Calculated properties

Q: What does ωB97M-V/SMD//B3LYP-D4 with no outer waters give for the reaction [Ni(C2H4NO2)(H2O)4]⁺ + C2H4NO2⁻ ⇌ [Ni(C2H4NO2)2(H2O)2] + 2 H2O in aqueous solution (ligand, in any protonation state: glycinate) (remark: this method missed its lab check; the method's mean absolute error on like measurements is 8.1 log units)?
A: The binding constant expressed as log10 K at 25 °C is 10.7 and the ΔrG° at 25 °C is -61.2 kJ/mol.

Task: estimate the LC-ωPBE-D3(BJ)/SMD//B3LYP-D4 with no outer waters result for I⁻ coordination to the [Ag(H2O)5]⁺ cation in water, giving neutral [AgI(H2O)] with loss of 4 H2O (remark: the same calculation in ωB97M-V/SMD missed its lab check; the method's mean absolute error on like measurements is 8.8 log units; a structure keeps a stray imaginary mode).
Answer: binding constant expressed as log10 K at 25 °C 15.4

Q: What does PBE0-D3(BJ)/SMD//B3LYP-D4 with no outer waters give for the formation of [Ru(C5H8NO2)(H2O)4]²⁺ and 2 H2O from [Ru(H2O)6]³⁺ and C5H8NO2⁻ in aqueous solution (ligand, in any protonation state: L-prolinate) (remark: the same calculation in ωB97M-V/SMD missed its lab check; the method's mean absolute error on like measurements is 8.8 log units)?
A: The binding constant expressed as log10 K at 25 °C is 31.0.

Task: estimate the r2SCAN-D4/SMD//B3LYP-D4 with 12 explicit outer waters result for the aqueous-phase ligand substitution step [Ru(H2O)6]²⁺ + NH3 ⇄ [Ru(NH3)(H2O)5]²⁺ + H2O (remark: the same calculation in ωB97M-V/SMD missed its lab check; the method's mean absolute error on like measurements is 1.9 log units; a structure keeps a stray imaginary mode).
Answer: binding constant expressed as log10 K at 25 °C 9.8

Q: What does PBE0-D3(BJ)/SMD//B3LYP-D4 with no outer waters give for the aqueous equilibrium [Mg(H2O)6]²⁺ + C6H4O2²⁻ ⇌ [Mg(C6H4O2)(H2O)4] + 2 H2O (ligand, in any protonation state: catecholate) (remark: the same calculation in ωB97M-V/SMD missed its lab check; the method's mean absolute error on like measurements is 8.8 log units)?
A: The binding constant expressed as log10 K at 25 °C is 19.9.

Q: What does ωB97M-V/C-PCM//B3LYP-D4 with no outer waters give for the complexation equilibrium [Ca(H2O)9]²⁺ + C2H6O7P2²⁻ ⇌ [Ca(C2H6O7P2)(H2O)5] + 4 H2O in water (ligand, in any protonation state: 1-hydroxyethane-1,1-diphosphonate) (remark: the same calculation in ωB97M-V/SMD missed its lab check)?
A: The binding constant expressed as log10 K at 25 °C is 17.1.

Q: What does LC-ωPBE-D3(BJ)/SMD//B3LYP-D4 with no outer waters give for the formation of [In(C3H4N2)(OH)(H2O)4]²⁺ from [In(H2O)6]³⁺ and C3H3N2⁻ in aqueous solution with release of H2O (ligand, in any protonation state: pyrazole) (remark: the same calculation in ωB97M-V/SMD missed its lab check; the method's mean absolute error on like measurements is 8.8 log units)?
A: The binding constant expressed as log10 K at 25 °C is 25.9.

Task: estimate the LC-ωPBE-D3(BJ)/SMD//B3LYP-D4 with no outer waters result for the aqueous equilibrium [Zn(H2O)6]²⁺ + P2O7⁴⁻ ⇌ [Zn(P2O7)(H2O)4]²⁻ + 2 H2O (ligand, in any protonation state: pyrophosphate) (remark: the same calculation in ωB97M-V/SMD missed its lab check; the method's mean absolute error on like measurements is 8.8 log units).
Answer: binding constant expressed as log10 K at 25 °C 28.2

Task: estimate the r2SCAN-D4/SMD//B3LYP-D4 with no outer waters result for the reaction [Cu(C2H3O2)(H2O)5]⁺ + C2H3O2⁻ ⇌ [Cu(C2H3O2)2(H2O)3] + 2 H2O in aqueous solution (ligand, in any protonation state: acetate) (remark: the same calculation in ωB97M-V/SMD missed its lab check; the method's mean absolute error on like measurements is 8.8 log units).
Answer: binding constant expressed as log10 K at 25 °C 9.1

Q: What does PBE0-D3(BJ)/SMD//B3LYP-D4 with 12 explicit outer waters give for the reaction [Co(H2O)6]²⁺ + C2H3O3⁻ ⇌ [Co(C2H3O3)(H2O)4]⁺ + 2 H2O in aqueous solution (ligand, in any protonation state: glycolate) (remark: the same calculation in ωB97M-V/SMD missed its lab check; the method's mean absolute error on like measurements is 2.2 log units)?
A: The binding constant expressed as log10 K at 25 °C is 7.8.

Q: What does LC-ωPBE-D3(BJ)/SMD//B3LYP-D4 with no outer waters give for the aqueous equilibrium [In(H2O)6]³⁺ + H2P2O7²⁻ ⇌ [In(H2P2O7)(H2O)5]⁺ + H2O (ligand, in any protonation state: pyrophosphate) (remark: the same calculation in ωB97M-V/SMD missed its lab check; the method's mean absolute error on like measurements is 8.8 log units)?
A: The binding constant expressed as log10 K at 25 °C is 18.2.

Q: What does ωB97M-V/SMD//B3LYP-D4 with 12 explicit outer waters plus a DLPNO-CCSD(T) correction found without them give for the complexation equilibrium [Pt(H2O)4]²⁺ + C2O4²⁻ ⇌ [Pt(C2O4)(H2O)2] + 2 H2O in water (ligand, in any protonation state: oxalate) (remark: the same calculation in ωB97M-V/SMD missed its lab check; the method's mean absolute error on like measurements is 2.3 log units)?
A: The binding constant expressed as log10 K at 25 °C is 13.9.